{"formula": "a-InGaZnO4 cooled at a rate of 3 × 10¹² K/s", "case": "O atom (bonded to 1 In, 1 Ga and 2 Zn; to 1 In and 3 Zn without the defect; 1.83 Å from the defect) at an O vacancy (charge 0; the missing O was bonded to 1 In, 1 Ga and 1 Zn; nearest metals In at 1.7 Å, Zn at 2.0 Å, Ga at 2.1 Å, Zn at 2.8 Å and Ga at 3.1 Å)", "xc": "r²SCAN", "remark": "not checked against measurements; a learned potential made the glass; it may ionize in a larger cell; with the core hole its sign may differ", "O 1s binding energy shift without final-state effects, relative to the O average in the defect-free film [eV]": -0.24, "ΔE_B(O 1s, initial state) with respect to the same site in the defect-free cell [eV]": -0.04}